Calculated properties

Calculations on Sn3Ge4Se4Te3 (R3m) with DFT-PBEsol (remark: doubtful: the gap is so narrow that the bands may be inverted) yield a harmonic mean of the directional hole effective masses of 0.164 m0.
Calculations on InAlO3 (R3c) (+3% biaxial strain in the (0001) plane) with PBE+D3 yield a harmonic mean of the directional hole effective masses of 2.822 m0.
Calculations on PbSnO3 (P4mm) with DFT-r2SCAN (remark: doubtful) yield a harmonic mean of the directional hole effective masses of 1.691 m0.
Calculations on CdGa2GeN4 (I-4) (biaxial ε∥ = -0.75%, (001) plane) with WC (remark: doubtful) yield a harmonic mean of the directional hole effective masses of 0.311 m0.
Calculations on n = 2 Ruddlesden–Popper Sr3Ti2O7 (-1.6% [110] uniaxial strain) with optB88-vdW yield a harmonic mean of the directional hole effective masses of 1.439 m0.
Calculations on ordered CdSe0.75Te0.25 (Cm) (shear strain of +3.38% between the [010] and [100] directions) with DFT-r2SCAN yield a harmonic mean of the directional hole effective masses of 0.226 m0, a total energy per atom referenced to zero strain of 1.195 meV/atom and a shear stress τ of 0.369 GPa.
With DFT-PBEsol, we obtain for K2PO3F (Pnma) (+2.4% [100] uniaxial strain) (remark: doubtful) a harmonic mean of the directional hole effective masses of 3.751 m0.
With DFT-PBE, we obtain for TiSiC2 (Cm) (at 1.5 GPa) a harmonic mean of the directional hole effective masses of 0.853 m0.
With DFT-PBEsol, we obtain for InAl3P2As2 (P3m1) a harmonic mean of the directional hole effective masses of 0.251 m0.
Calculations on ordered Hf0.5Zr0.5O2 (Pc) (biaxial ε∥ = +2%, (100) plane) with DFT (LDA) yield a harmonic mean of the directional hole effective masses of 1.311 m0, a total energy per atom referenced to zero strain of 10.81 meV/atom and an avg. in-plane stress (+ = tension) of 7.859 GPa.
With PBE+D3, we obtain for Ga3Al3PAs5 (P3m1) (using the In3Al3PAs5 cell parameters) a harmonic mean of the directional hole effective masses of 0.101 m0.
With DFT-PBEsol, we obtain for tetragonal LiH2N ((110) biaxial strain, ε∥ = -4.5%, ε⊥ = 0) (remark: doubtful: two programs disagree under PBEsol) a harmonic mean of the directional hole effective masses of 4.061 m0.
Calculations on MgCdZn2O4 (P-42m) with DFT-PBE yield a harmonic mean of the directional hole effective masses of 0.493 m0.
With DFT-PBEsol, we obtain for a two-dimensional crystal of GeSb2Te4 a harmonic mean of the directional hole effective masses of 0.218 m0.
With rev-vdW-DF2, we obtain for ScGe2SbS5 (P3m1) (biaxial ε∥ = +2%, (0001) plane) (remark: doubtful) a harmonic mean of the directional hole effective masses of 1.352 m0.
With DFT (LDA), we obtain for ordered Cd0.75Zn0.25Se (Pc) a harmonic mean of the directional hole effective masses of 0.130 m0.
Calculations on half-Heusler TaFeSb with PBE+U yield a harmonic mean of the directional hole effective masses of 0.938 m0, an arithmetic mean of the Voigt and Reuss shear moduli of 88.14 GPa, a Young's modulus (Voigt–Reuss–Hill average) of 226.8 GPa, an elastic stiffness constant C11 of 334.9 GPa and an elastic stiffness constant C12 of 97.91 GPa.
With DFT-PBEsol, we obtain for monoclinic LiBO2 (-1.5% [001] uniaxial strain) (remark: doubtful) a harmonic mean of the directional hole effective masses of 2.137 m0.
Calculations on ordered AlAs0.5Sb0.5 (P-4m2) with DFT-PBEsol yield a harmonic mean of the directional hole effective masses of 0.168 m0.
With vdW-DF-C09, we obtain for cubic NaTaO3 (shear strain of +4.5% between the [110] and [001] directions) (remark: doubtful) a harmonic mean of the directional hole effective masses of 1.601 m0.
With DFT (LDA), we obtain for InB7N8 (Cmm2) a harmonic mean of the directional hole effective masses of 0.707 m0.
Calculations on a two-dimensional crystal of ordered W0.5Mo0.5O3 (ε_biax = -1% in plane) with GLLB-SC yield a harmonic mean of the directional hole effective masses of 1.242 m0.
With DFT-PBEsol, we obtain for Ba2In2O5 (Ima2) (+2% uniaxial strain along [100]) (remark: doubtful) a harmonic mean of the directional hole effective masses of 0.694 m0.
Calculations on Ti5SiN8 (F-43m) (+2% biaxial strain in the (001) plane) with mBJ yield a harmonic mean of the directional hole effective masses of 0.832 m0.